Calculated properties

The band of the C-H stretch of CH bonded to two C and Ru (mixed with the antisymmetric C-H stretch of CH3 bonded to C; one mode per cell) at the reacting site after the step O-H* + Ru(EtCp)(dmpd) → O-Ru(dmpd)* + EtCpH (dmpd = 2,4-dimethylpentadienyl) on alpha-cristobalite SiO2 (101) surface carrying 4.9 × 10¹⁴ single silanols/cm² (1.6 nm² per periodic cell) was studied in rev-vdW-DF2 (remark: not checked against measurements; the product may have lower forms), where its out-of-plane IR intensity per cell equals 7.2 km/mol.